## BaBi2Al2O7 (space group R32)
DFT-PBEsol results
formation energy per atom: -2.26 eV per atom

## AlTiSiN (space group P63mc)
DFT-r2SCAN results
formation energy per atom: -0.42 eV per atom

## LaY2LuO6 (space group P3m1)
WC results
formation energy per atom: -3.64 eV per atom

## Al3N2P (space group Imm2)
PET-OMat-S (machine-learned potential) results
formation energy per atom: -0.99 eV per atom

## Mn9Co2Pt (space group P-3m1)
TM results
remark: doubtful: it includes the strain energy of another functional's geometry
formation energy per atom: 0.07 eV per atom

## La2VAsO8 (space group I-4m2)
DFT-PBEsol results
formation energy per atom: -2.79 eV per atom

## ScCu2Al3 (space group P6/mmm)
DFT-PBEsol results
formation energy per atom: -0.34 eV per atom

## Cu2GaBS4 (space group I-4)
DFT-r2SCAN results
formation energy per atom: -0.59 eV per atom

## HgBiOS (space group C2)
DFT-r2SCAN results
formation energy per atom: -0.71 eV per atom

## MoSi2-type FeAl2
DFT-HSE06 results
remark: doubtful: it includes the strain energy of another functional's geometry
formation energy per atom: -0.08 eV per atom
lab value: FeAl2 (P-1): formation enthalpy -81.59 kJ/mol, or -0.28187 eV/atom (298 K)

## RbMgSb (space group P4/nmm)
DFT (LDA) results
formation energy per atom: -0.63 eV per atom

## TlTeS (space group P1)
MACE-MPA-0 (machine-learned potential) results
formation energy per atom: -0.19 eV per atom

## MgMoPt6 (space group P4/mmm)
SOGGA results
formation energy per atom: -0.45 eV per atom

## IrRh2Al3 (space group Cmmm)
r2SCAN+rVV10 results
formation energy per atom: -1.11 eV per atom

## Ti2CAs (space group R-3m)
SevenNet-0 (machine-learned potential) results
remark: doubtful: it relaxed to a cell whose proportions differ from the given one's by over 8%
formation energy per atom: -0.96 eV per atom

## Ca2CuZn6 (space group P-3m1)
r2SCAN+rVV10+SOC results
formation energy per atom: -0.20 eV per atom